The reaction AlMe3 → AlMe2* + Me* (dissociative adsorption) on bare monoclinic HfO2(-111) (1.31 nm² surface cell) was studied in transition-state theory on r2SCAN+rVV10 (remark: this method missed its lab check on barriers), where its log10 surface reaction rate constant (s⁻¹, from the adsorbed state, 100 °C) equals 5.9, its log10 surface reaction rate constant (s⁻¹, from the adsorbed state, 200 °C) equals 7.4, its log10 surface reaction rate constant (s⁻¹, from the adsorbed state, 300 °C) equals 8.4 and its log10 surface reaction rate constant (s⁻¹, from the adsorbed state, 400 °C) equals 9.1.